DFT results

## Pt$_3$CoGeSi$_3$ [Pm]
r2SCAN results
shortest distance from Co to its first shell of neighbours: 2.320 Å
longest distance from Co to its first shell of neighbours: 2.987 Å

## RuCoP$_2$ [P2$_1$/m]
r2SCAN results
shortest distance from Co to its first shell of neighbours: 2.225 Å
longest distance from Co to its first shell of neighbours: 2.907 Å

## CoZr$_2$Si$_2$ [C2/m]
r2SCAN results
shortest distance from Co to its first shell of neighbours: 2.256 Å
longest distance from Co to its first shell of neighbours: 2.402 Å

## Co$_7$Nb$_2$ [C2/m]
PBEsol results
shortest distance from Co to its first shell of neighbours: 2.253 Å
longest distance from Co to its first shell of neighbours: 2.734 Å

## Zr2CoGe2 [C2/m]
r2SCAN results
shortest distance from Co to its first shell of neighbours: 2.297 Å
longest distance from Co to its first shell of neighbours: 2.450 Å

## Ni$_4$CuCo$_3$ [Cm]
r2SCAN results
shortest distance from Co to its first shell of neighbours: 2.397 Å
longest distance from Co to its first shell of neighbours: 2.513 Å